DFT results

Task: estimate the LDA result for the (112) surface of TiAl₂Ge in I4̄m2, No. 119.
Answer: work function 4.4 eV

Task: estimate the r2SCAN result for the (010) surface of Si₂BC₂P in Cmc2₁, No. 36.
Answer: surface formation energy 2.2 J m-2

Q: What does r2SCAN+rVV10 give for Al₂Te₂Se in Cmc2₁, No. 36?
A: The magnetic moment per atom is 0.0 μB/atom.

Task: estimate the r2SCAN result for the (01-12) surface of Ag2VO4 in R-3m (remark: perhaps lowered by a distortion).
Answer: surface formation energy 0.6 J m-2

Q: What does r2SCAN give for the (0001) surface of La₇ScTi₈Sb₈O₄₈ in P312, No. 149?
A: The surface formation energy is 1.2 J m-2.

Task: estimate the r2SCAN+rVV10 result for ZnBeSe₂ in Pna2₁, No. 33.
Answer: average volume per atom 20 Å³/atom

Task: estimate the HSE06 result for PbCu2SiS4 in I-42m.
Answer: average volume per atom 20 Å³/atom

Q: What does r2SCAN give for a neutral manganese monovacancy in L12 MnPt₃ in Pm3̄m, No. 221?
A: The vacancy-induced change in total magnetic moment is -5.17 μB.

Task: estimate the the study of doping limits (r2SCAN+rVV10, against HSE06's band edges) result for portlandite slaked lime.
Answer: n-type doping limit below the conduction band minimum 1.84 eV

Q: What does r2SCAN+U+rVV10 give for the (131) surface of La2CuO4 in Cmce?
A: The surface formation energy is 1.3 J m-2.

Q: What does the study of a molecule's splitting in DFT (r2SCAN, on a path from the gas that only a learned potential relaxed) give for the (101̄0) surface of SrMg₂N₂ in P6₃/mmc, No. 194 (remark: on (10−10))?
A: The r2SCAN activation energy for H₂ dissociation from the gas phase is 0 eV.

Task: estimate the r2SCAN result for Th₃As₅S in Pmmn, No. 59.
Answer: formation energy from the elements -1.3 eV/atom